Computed values

| formula | system | theory | remark | result |
|---|---|---|---|---|
| (1̄11)-oriented monoclinic HfO₂ after surface hydroxylation (2.3 × 10¹⁴ terminal and 2.3 × 10¹⁴ bridging OH groups/cm²) | C atom (bonded to 3 C) of intact adsorbed benzaldehyde, surface coverage 0.76 nm⁻² | r2SCAN ΔSCF on r2SCAN+rVV10 geometries | its lab check passed, but had no case like this | core-level C 1s binding energy (from the vacuum level of the adsorbate-free surface, calibrated to one measured line) 290.83 eV |
| clean Ru(0001) | C atom (in C8H24N4Ta; bonded to 3 H and N; one of 8 alike) of reacted Ta(NMe2)5 (split into C8H24N4Ta (on Ru) and C2H6N (on Ru)), surface coverage 0.99 nm⁻² | RPBE ΔSCF on r2SCAN+rVV10 geometries | its lab check passed, but had no case like this; other products may be lower | core-level C 1s binding energy (from the Fermi level, calibrated to one measured line) 285.61 eV |
| amorphous SiO2 with 4.1 OH per nm² | C atom (in a molecule with no bond to the surface; bonded to 2 H, O and C; one of 4 alike) of intact adsorbed Si(OEt)4, coverage 0.69 per nm² | PBEsol ΔSCF on r2SCAN+rVV10 geometries | its lab check passed, but had no case like this; one small patch, and a learned potential made the glass; the surface is metastable, as it has a lower form | core-level C 1s binding energy (from the vacuum level of the adsorbate-free surface, calibrated to one measured line) 292.16 eV |
| bare Ir(111) | C atom (bonded to O and 2 C, and to Ir of the surface; C-O 1.40 Å, C-C 1.49 to 1.51 Å, C-surface Ir 2.18 Å) of intact adsorbed acetylacetone (enol), coverage 0.98 per nm² | RPBE ΔSCF on r2SCAN+rVV10 geometries | its lab check passed, but had no case like this | core-level C 1s binding energy (from the Fermi level, calibrated to one measured line) 285.16 eV |
| Mo(110) surface with a 1/2 ML (2×1) oxygen overlayer in threefold sites | C atom (bonded to 3 H and S) of intact adsorbed MeSO3H, surface coverage 0.89 nm⁻² | PBEsol ΔSCF on r2SCAN+rVV10 geometries | its lab check passed, but had no case like this; at best metastable, as a reacted form is lower | core-level C 1s binding energy (from the Fermi level, calibrated to one measured line) 285.70 eV |
| OH/H-terminated Si(100)-(2×1) (one of each per dimer, all OH on the same side of the dimer row) | C atom (bonded to 2 H, C and Al; one of 3 alike) of intact adsorbed AlEt3, surface coverage 0.85 nm⁻² | PBEsol ΔSCF on r2SCAN+rVV10 geometries | its lab check passed, but had no case like this | core-level C 1s binding energy (from the vacuum level of the adsorbate-free surface, calibrated to one measured line) 287.20 eV |